intermetallic Zr2Ni2Ag [P4/mbm]; HSEsol; electronic DOS in a window of about ±0.4 eV centered on the Fermi energy: 0.566 states/eV per atom
intermetallic Pt2NiCu3 [C2/m], (100) surface plane, t_film = 15.6 Å; HSE12s (remark: doubtful: it includes the strain energy of another functional's geometry); γ_surf: 1.8 J m-2
Y2H2BrI3 [P3m1], neutral lithium interstitial defect, 32-atom simulation cell; HSE06+D3(BJ); calculated largest energy gap near the Fermi level: 3.721 eV; calculated HOMO-LUMO gap: 0.000 eV
intermetallic CaLa2Ir, (11-20) film, ~8 Å thick, indexed on the ordered crystal's axes, outermost Ca replaced by Y; HSE06; electronic DOS in a window of about ±0.2 eV centered on the Fermi energy: 0.790 states/eV per atom; spin polarization P close to the Fermi level: 16.92 %; highest spin magnetic moment among all atomic sites: 0.732 μ_B
Hf2Zr3CrN6 [P-3m1], Mo substituting for Hf, 1 in 6; PBEsol (remark: doubtful: two programs disagree under PBEsol); energy of substitution: 3.1 eV
intermetallic Mg3PdGa2Al3 [P-62m]; r2SCAN; ΔEf: -0.3 eV per atom
SrPdBi2O6 [R3], Ag substituting for Pd, 1 in 4; r2SCAN+D3(BJ)-ATM (remark: doubtful: the cells may differ in a second way, such as a distortion that only some of them made, so their differences needn't come from the stated change); energy of substitution: 0.8 eV
Rh2CuSi (rhodium copper silicide) [Fm-3m], palladium substituting for rhodium, 1/16 substitution; HSE06; energy of substitution: 0.2 eV